Computed values

At the LDA level, Pb₃HgS₂Se₂ [Cm] shows a me* of 0.28 m₀.